First-principles data

When Mn on Si's site in 3C-SiC (F-43m) (3C polytype, charge -1, spin 2, about Cs symmetry, nucleus: C with 3 Si at 1.82 to 1.85 Å and 1 Mn at 2.02 Å, 2.02 Å from the atom with the most spin) is calculated with DD-PBE0 on HSE06 geometries, the isotropic ¹³C hyperfine coupling constant is -8.01 MHz, the b(¹³C) (where A∥ = a + 2b) is -1.19 MHz and the integrated spin magnetization in the atom's Voronoi volume is 0.007 electrons.